Simulation summary

## Sc2Ni2Ge (Immm), +3% biaxial strain in the (010) plane, other dimensions held
r²SCAN+rVV10 results
density of states within about 0.2 eV of the Fermi energy: 0.674 states/eV per atom
strain energy: 23.77 meV atom⁻¹
average in-plane normal stress (+ tensile, − compressive): 7.665 GPa

## Cr1 Li8 (I4/mmm)
r2SCAN meta-GGA results
density of states within about 0.2 eV of the Fermi energy: 0.307 states/eV per atom
near-EF spin polarization: -26.76 %
maximum local spin moment: 4.508 μ_B

## Ir2 Ru1 (I4/mmm)
HSE06 hybrid DFT results
density of states within about 0.2 eV of the Fermi energy: 0.643 states/eV per atom
average electron speed at the Fermi level: 8.149 10⁵ m/s

## C1 Se2 V2 (R-3m)
rVV10 results
density of states within about 0.2 eV of the Fermi energy: 0.313 states/eV per atom
GH: 30.05 GPa
VRH-averaged elastic modulus E: 78.38 GPa
C11: 235.5 GPa
C12: 56.04 GPa
C13: 22.58 GPa

## Ca1 Rh1 Zn1 (Imma)
N12 results
density of states within about 0.2 eV of the Fermi energy: 0.508 states/eV per atom

## TaN (P-62m), at 4 GPa
r2SCAN meta-GGA results
density of states within about 0.2 eV of the Fermi energy: 0.084 states/eV per atom

## Cu2 Ga3 Sr1 (P6/mmm)
HSE06 hybrid DFT results
density of states within about 0.2 eV of the Fermi energy: 0.268 states/eV per atom

## Co1 In2 Sc3 (P4/mmm), ε_biax = +2.4% in the (110) plane, all other strains zero
DFT-LDA results
density of states within about 0.2 eV of the Fermi energy: 0.778 states/eV per atom
near-EF spin polarization: -5.03 %
maximum local spin moment: 0.356 μ_B